{"compound": "low-density non-crystalline InGaZnO4 (mass density 5.53 g/cm³)", "system": "O atom (bonded to 3 In and 1 Zn; 2.91 Å from the defect) at an O vacancy holding one H (charge -1; as H on metal; the missing O was bonded to 3 In and 1 Ga; nearest metals Zn at 1.4 Å, In at 1.8 Å, In at 2.3 Å, Ga at 3.0 Å and Ga at 3.5 Å)", "method": "LAK on r2SCAN geometries", "remark": "such values missed their lab check; a learned potential made the glass; metals trap two of the electrons, and in HSE06 such forms are almost never as stable as charge +1; includes a lasting rearrangement of the glass", "¹⁷O NMR quadrupolar coupling parameter C_Q [MHz]": 3.32}